DFT results

When LaCoGe (space group #129) is calculated with LDA, the formation energy from the elements is -0.7 eV per atom. When CaCu2Ga (space group R-3m) is calculated with HSE06, the formation energy from the elements is -0.3 eV per atom. When Y6Rh2Al5GaGe4 (space group Amm2) is calculated with SevenNet-l3i5 (machine-learned potential), the formation energy from the elements is -0.9 eV per atom. We ran LDA on ZnPtF$_6$ (space group #163) (remark: doubtful: it includes the strain energy of another functional's geometry) and found that its formation energy from the elements is -2.0 eV per atom. When Ni$_{12}$In$_2$AlGa (space group #139) is calculated with PBEsol, the formation energy from the elements is -0.2 eV per atom. When SnPb$_2$STe$_2$ (space group #44) is calculated with r²SCAN, the formation energy from the elements is -0.4 eV per atom. When GeSb$_2$S$_4$ (space group #119) is calculated with PBEsol, the formation energy from the elements is -0.2 eV per atom. We ran SevenNet-0 (machine-learned potential) on Ge$_2$TiSnO$_6$ (space group #225) and found that its formation energy from the elements is -1.5 eV per atom. We ran HSE06 on La$_3$V$_2$O$_7$ (space group #139) (remark: not the ground state; doubtful: it includes the strain energy of another functional's geometry) and found that its formation energy from the elements is -3.2 eV per atom. We ran TM on Hf$_4$SnSe$_8$Te$_2$ (space group #156) (remark: doubtful: it includes the strain energy of another functional's geometry) and found that its formation energy from the elements is -1.1 eV per atom. When Eu$_3$Bi$_2$ (space group #167) is calculated with HSE06 (remark: doubtful: it includes the strain energy of another functional's geometry), the formation energy from the elements is -0.9 eV per atom. When Zn$_2$InPN$_4$ (space group #82) is calculated with MACE-MPA-0 (machine-learned potential), the formation energy from the elements is -0.3 eV per atom. We ran r²SCAN on KGaGeO$_4$ (space group #5) and found that its formation energy from the elements is -2.0 eV per atom. We ran r²SCAN on Hf$_3$Fe$_2$Ni (space group #139) (I4/mmm atomic arrangement with 56% mixed pairs) and found that its formation energy from the elements is -0.2 eV per atom. When ordered AlAs$_{0.8}$Sb$_{0.2}$ (space group #166) is calculated with LDA (remark: doubtful: it includes the strain energy of another functional's geometry), the formation energy from the elements is -0.2 eV per atom. We ran PBEsol on PdPt$_2$AsTe (space group #11) and found that its formation energy from the elements is -0.2 eV per atom.